{"formula": "trigonal CdZnS₂", "sg": "P3m1", "case": "uniaxially strained by -2.4% along [0001]", "xc": "PBEsol", "avg. transverse strain ε_T [%]": 0.783}